Calculated properties

| Formula | Symmetry | System | Theory | Remark | Result |
|---|---|---|---|---|---|
| gaseous W((CH3)3CNH)((CH3)3CN)(N(CH3)2)2(NH2NH) | - | - | ωB97X-D3(BJ) | - | dipole moment 1.09 D |
| bixbyite yttrium(III) oxide | - | vanadium substitutional on yttrium, on the Y site with 6 O neighbours at a mean 2.28 Å, net spin 1 μB at charge +3 and 0 μB at charge +2 | r2SCAN meta-GGA | one charge would lose its carrier to a band; the host also self-traps holes; from an extrapolated curve; such barriers missed their lab check, and real ones can be far lower | ΔEb for hole capture, q = +2 (classical, from potential energy curves along the configuration coordinate) 0.49 eV; Marcus-theory energy barrier to hole capture, initial charge +2 0.50 eV |
| gas-phase TS for protolytic formation of W(CH₃)₄F₂ from W(CH₃)₅F and HF with release of CH₄ | - | singlet path | ωB97X-D3(BJ) | - | H···C separation in the nascent bond 1.44 Å; Mayer bond order of the incipient H···C bond 0.34 |
| monoclinic zirconium oxide | P2₁/c | Cl_O-F_O pair, charge -1, spin 1/2, on the O site with 3 Zr at a mean 2.09 Å and the O site with 3 Zr at a mean 2.09 Å, about C1 symmetry, nucleus: Zr with 6 O at 2.09 to 2.37 Å and 1 Cl at 2.49 Å, with the most spin | PBEsol on HSE06 geometries | hardly checked against measurements for such a metal; this charge is never the stable one; the orbital term is left out, and may be large; the isotropic part lacks core polarization | b(⁹¹Zr) (axial hf coupling, A∥ = a + 2b) -8.55 MHz |
| S substituting for Co at the coincidence interface of Si-terminated CoSi₂(111) with Ti(0001) | - | substituting for Co 1.6 Å from the interface plane, one solute atom per 0.86 nm², matched at 7:12 surface cells, rotated by 10.9°, Ti strained by -2.2% and -2.2% | r2SCAN meta-GGA | not checked against measurements; an idealized interface, with no sites tried inside the Ti; the partner has distorted; a lower, rearranged form isn't counted; may depend strongly on the coverage; the host has moments that may be an artifact; the interface was relaxed in a higher electronic state | E_seg vs. substitutional solute in bulk CoSi₂ (E_seg < 0: segregation favored) 0.06 eV |
| clean Si₀.₅Ge₀.₅(100)-p(2×2) with buckled dimers | - | O atom (bonded to 2 Si of the surface) of reacted N2O (split into N2 (with no bond to the surface) and O (on Si)), coverage 0.82 per nm² | r2SCAN+rVV10 | one random arrangement of the alloy; other products may be lower | smallest r(O–Si) to a substrate atom 1.62 Å; maximum O–Si bond distance to the substrate 1.68 Å; height above the topmost non-hydrogen atom of the adsorbate-free surface -0.5 Å |
| zirconium(III) nitride | Fm-3m | bismuth diffusing by the vacancy mechanism, on N's site, paired with a vacancy of N, rich limits set by the pure elements or spontaneous vacancies, ignoring other compounds | optB86b-vdW on r2SCAN geometries | the same calculation in r2SCAN missed its lab check; diffusion in real samples may be far faster | activation energy of diffusion with equilibrium vacancies, Zr-rich 2.87 eV; activation energy of diffusion with equilibrium vacancies, N-rich 5.69 eV |
| 2H-aluminium nitride | - | B_Al-Si_Al pair, charge 0, spin 1/2, about C1 symmetry, nucleus: Al with 4 N at 1.89 to 1.92 Å, 3.11 Å from the atom with the most spin | HSE06 hybrid DFT | the isotropic part lacks core polarization | smallest-magnitude principal component of A(²⁷Al) 20.9 MHz; ²⁷Al principal hyperfine constant Aii (middle in magnitude) 21.5 MHz; largest-magnitude principal value of the ²⁷Al hyperfine tensor 25.8 MHz |
| clean NiSi(010) (Pnma setting, b the shortest axis) | - | C atom (bonded to 3 C) of intact adsorbed Ru(EtCp)2, coverage 0.44 per nm² | RPBE ΔSCF on r2SCAN+rVV10 geometries | not checked against measurements; the thin slab distorts; the surface is metastable, as it has a lower form; partly dissociated, with a bond stretched by over 18% | core-level C 1s binding-energy shift (relative to C bonded to 3 C and Ru in gaseous Ru(EtCp)2, after adding the adsorbate-free surface's work function) -1.32 eV |
| initially bare Al(110), then modified (added F: 4.4 per nm²) | - | recoil ejection of F from the surface, kick along the outward normal to the F atom, which has 1 F-Al bond to the surface and is outermost, 0.90 nm² cell at 0 K | RPBE on r2SCAN geometries | the same calculation in r2SCAN missed its lab check on differences between elements' cohesive energies | energy to remove a neutral F atom to infinity without relaxation 6.77 eV |
| atomic Cl on the stepped Ru(10-15) surface | - | 1.0 Cl atoms/nm², most stable site | BEEF-vdW on rescaled rev-vdW-DF2 geometries | the same calculation in rev-vdW-DF2 missed its lab check on pure metals | ΔE_ads(Cl) referenced to HCl(g) − ½ H₂(g), exothermic negative -1.82 eV |
| beta-trisilicon tetranitride | - | Hg_Si, charge +1, spin 3/2, about C1 symmetry, nucleus: Si with 4 N at 1.71 to 1.74 Å, 3.66 Å from the atom with the most spin | DD-PBE0 on HSE06 geometries | the ground state is unsure; the isotropic part lacks core polarization | ²⁹Si isotropic hyperfine coupling constant 8.96 MHz; silicon-29 dipolar hyperfine coupling constant (A∥ − A_iso)/2 0.16 MHz |
| bare GaN(11-20) surface | - | reaction Mg(C5H5)2(g) → MgC5H5* + C5H5* (dissociative adsorption; MgC5H5 goes to the Ga atom and C5H5 to the N atom) at two top atoms that face each other across a trough (bare Ga and bare N), 1.14 nm² cell | RPBE//r2SCAN+rVV10 | not checked against measurements | adsorption energy prior to reaction, negative for binding 0.03 eV |
| O interstitial near the SiO₂/4H-SiC(1-100) interface | - | 0.1 Å into the amorphous SiO2 from interface 2, bonded to 3 Si at charge +2, bonded to 2 Si at charge -2, Fermi level at the VBM of 4H-SiC, against O2 molecules | r2SCAN meta-GGA | one site in one model; its rebonding leaves an atom further out short of a bond; not checked against measurements | formation energy of the defect with charge q = -1 1.38 eV |
| In4 cluster on Rh(111) | - | lowest form found, unreacted with the surface | r2SCAN+rVV10 | this method missed its lab check; the slab's magnetism may be an artefact | binding energy per atom relative to isolated adatoms (positive = bound) 0.09 eV; dissociation energy for loss of one atom as an isolated adatom 0.17 eV; binding energy per atom relative to free atoms (positive = bound) 3.81 eV; splitting energy into 2-atom + 2-atom adsorbed clusters 0.22 eV |
| 4H-SiC | P63mc | Cl on C's site next to vanadium (V, which isn't a vacancy) on Si's site, 4H polytype, charge +3, spin 1/2, on the quasi-cubic site of C and the quasi-cubic site of Si, about Cs symmetry, nucleus: C with 4 Si at 1.94 to 2.01 Å and 1 V at 2.22 Å, 2.22 Å from the atom with the most spin | r2SCAN on HSE06 geometries | in a test radical the isotropic part was over 25% off the all-electron value | ¹³C Fermi contact term a -1.18 MHz; b(¹³C) (where A∥ = a + 2b) 2.63 MHz |
| O diffusion in the Σ9 symmetric tilt grain boundary of fcc Au with (114) boundary plane and [1-10] tilt axis | - | - | RPBE | the same calculation in r2SCAN missed its lab check | diffusion barrier of interstitial O along [1-10] 0.24 eV; diffusion barrier of interstitial O along [22-1] 0.69 eV |
| Br-terminated Si(100)-(2×1) (one Br per dimer atom) | - | surface Si atom (bonded to 3 Si, and to O of the adsorbate; 2.1 Å below the adsorbate-free surface's top heavy atom) beside reacted MoO2Cl2 (turned into BrCl2MoO2 (with Br from the slab, on Si)), coverage 0.85 per nm² | r2SCAN ΔSCF on r2SCAN+rVV10 geometries | its lab check passed, but had no case like this; other products may be lower | EB(Si 2p3/2) (adsorbate-free surface E_vac = 0, calibrated to one experimental line) 105.48 eV; binding energy offset of the silicon 2p3/2 photoemission peak from the substrate's own peak 0.79 eV; initial-state part of BE(Si 2p3/2) − BE(substrate Si 2p3/2) 0.55 eV; final-state contribution to the Si 2p3/2 core-level shift relative to the substrate peak 0.24 eV |
| OH-terminated anatase TiO₂(001) (4.7 terminal OH nm⁻²) | - | N atom (bonded to 2 H and C, and to Ti of the surface) of intact adsorbed BuNH2, coverage 0.78 per nm² | r2SCAN ΔSCF on r2SCAN+rVV10 geometries | not checked against measurements; the real surface's full reconstruction is left out; at best metastable, as a reacted form is lower | core-level N 1s binding-energy shift (relative to N bonded to 2 H and C in gaseous BuNH2) 0.56 eV; initial-state part of the N 1s shift (relative to N bonded to 2 H and C in gaseous BuNH2) 2.43 eV; final-state (screening) part of the N 1s shift (relative to N bonded to 2 H and C in gaseous BuNH2) -1.87 eV |
| amorphous In-Zn oxide (In:Zn = 1:3) | - | O atom (of a hydroxyl; neighbours Zn at 2.09 Å (which has 4 O), In at 2.19 Å (6 O), In at 2.34 Å (6 O); H at 0.986 Å; 0.99 Å from the defect) at interstitial H (charge +1; as a hydroxyl; nearest metals Zn at 2.4 Å, Zn at 2.4 Å, Zn at 2.6 Å, In at 2.6 Å and In at 2.9 Å) | LAK with a full core hole on r2SCAN geometries | such values missed their lab check; a learned potential made the glass | change in oxygen K-edge X-ray absorption onset energy from that of the same atom without the defect 1.91 eV; shift in the center of gravity of the O K-edge absorption relative to the same atom without the defect 1.21 eV |
| initially unpassivated tantalum (110) surface with oxygen adsorbed to an areal density of 3.3 atoms/nm² | - | reaction 1/2 O2(g) → O(surface), 0.92 nm² cell | RPBE//r2SCAN+rVV10 | r2SCAN+rVV10 missed its lab check | average reaction energy from zero to this coverage -4.66 eV; mean reaction energy between 1.1 nm⁻² and this coverage -4.70 eV |
| reaction Cu(CF3C(O)CC(CF3)O)(hfac)* → Cu(hfac)* + CF3C(O)CC(CF3)O* on Al/Cu-terminated θ-CuAl2(101) | - | hfac: hexafluoroacetylacetonate | harmonic transition-state theory on RPBE//rev-vdW-DF2 | - | log₁₀(k_−1/s⁻¹), reverse step, per site with θ = 1 for each reacting adsorbate, T = 300 °C 5.9 |
| a bilayer of α-In2Se3-type Al2Te3 (fourfold side down) on α-In2Se3-type Al2Te3 (fourfold side up) sliding from AcBbA BaAcB to AcBbA CbBaC stacking | - | sites lettered from the bottom, anions in capitals | DFT-LDA | not checked against measurements; the LDA lacks long-range dispersion | interlayer binding energy (in AcBbA CbBaC stacking) 9.44 meV/Å² |
| ScCl₂(H₂O)–NHSc(OH)₂(H₂O) + H2O (aqueous Sc–N cleavage, ScN cluster model) | - | 3 further explicit waters, in pure water, hydrolysis | LC-ωPBE-D3(BJ)/SMD//B3LYP-D4 | this method missed its lab check; the metal has fewer neighbors than in many solids, so may react far more easily than its film; the metal may hold too few waters; ωB97M-V's barriers on metals are below measured ones; forms with a further bridge, which can be much lower, were left out | Gibbs energy of activation at 25 °C taken as the largest increase from the reactants or any preceding minimum 64.0 kJ mol⁻¹; log10 of the per-bond transition state theory rate in s⁻¹ at 25 °C in pure H2O 1.6 |
| rearranged fluorinated (0001) surface of hexagonal La₂O₃, with F, after uptake of 5.0 HF per nm² | - | removal of one surface atom as LaF3(g), 1.20 nm² cell | r2SCAN+rVV10 | not checked against measurements; a rebuilt layer, which a real surface needn't reach; an upper bound | E_rem, lowest value among the sites found, any ligands sourced from the surface 5.43 eV |
| amorphous In-Ga-Zn oxide (In:Ga:Zn = 1:3:6) | - | In atom (bonded to 5 O; 3.19 Å from the defect) at interstitial H (charge -1; as a hydroxyl; nearest metals Zn at 2.6 Å, Zn at 2.7 Å, Zn at 2.9 Å, Ga at 3.0 Å and In at 3.2 Å) | HSE06 on r2SCAN geometries | such values missed their lab check, which had only other elements; a learned potential made the glass; it may ionize in a larger cell; metals trap two of the electrons, and in HSE06 such forms are almost never as stable as charge +1; the sign means little, as η is near 1 | ¹¹⁵In quadrupolar coupling constant C_Q 129 MHz |
| arsenic vacancy with O added, close to the interface between Al₂O₃ and As-terminated GaAs(001) | - | 0.7 Å into the GaAs from interface 1, the upper As-terminated (001) face of GaAs against Al2O3 | HSE06 hybrid DFT | one site in one model; includes a wider rearrangement of the stack; the defect moves or rebonds away from this site; not checked against measurements | energy required to remove the O atom to a free neutral atom at fixed defect charge -1 7.59 eV; oxygen binding energy referenced to the isolated atom (Fermi energy at the center of the GaAs bandgap, positive if favorable) 7.59 eV; binding energy relative to an isolated O atom with the Fermi level at the conduction band minimum of GaAs (positive = bound) 7.59 eV |
| amorphous HfO₂ surface with OH at an areal density of 6.7 nm⁻² | - | S atom (bonded to O of the surface) of adsorbed atomic S, coverage 0.84 per nm² | PBEsol ΔSCF on r2SCAN+rVV10 geometries | its lab check passed, but had no case like this; one small patch, and a learned potential made the glass; a bond of the surface opens | EB(S 2p3/2) (adsorbate-free surface E_vac = 0, calibrated to one experimental line) 167.31 eV |
| hydrogen interstitial (H_i) in the vicinity of the interface between HfO₂/SiO₂ and Si₀.₇₅Ge₀.₂₅(001) coherently strained to silicon | - | 1.3 Å into the amorphous SiO2 from interface 1, the upper (001) face of Si0.75Ge0.25 against SiO2, bonded to 1 Si at charge +1, bonded to 1 Si at charge -1 | TASK | one site in one model; one charge is only metastable; its rebonding leaves an atom further out short of a bond; the same calculation in HSE06 missed its lab check | thermodynamic charge transition level ε(0/-1) referenced to the Si₀.₇₅Ge₀.₂₅ valence band maximum -0.31 eV |
| gas-phase ligand exchange between HfHCl₃ and SiH₄ to form HfH₂Cl₂ and SiH₃Cl | - | - | ωB97X-D3(BJ) | - | activation entropy at 298 K and 1 bar relative to the separated reactants on the singlet surface -151.1 J/(mol K); ΔE_ZPE (singlet TS minus separated reactants) 10.5 kJ mol⁻¹ |
| freestanding 1T-PtS₂ monolayer with one In adatom | - | - | r2SCAN+rVV10 + SOC | such values missed their lab check | E(+/0) - E_VBM 1.38 eV; E_CBM - E(+/0) 0.64 eV; defect level ε(+1/0) with respect to the vacuum level -5.22 eV |
| hafnium(III) nitride | Fm-3m | suspended (111)-oriented film, 0.39 nm in thickness,, 3 atomic layers, both faces Hf-terminated, 300 K, current along [10-1] | r2SCAN meta-GGA | not checked against measurements; magnetic here, unlike the bulk, perhaps spuriously | ballistic conductance per unit width 5.05 G₀/nm; Sharvin conductance per unit area 1.00 ×10¹⁵ S/m²; ballistic conductance per unit area relative to bulk 0.868; CRTA conductivity divided by the bulk value at identical τ 0.481; majority-spin fraction of the ballistic conductance 19 % |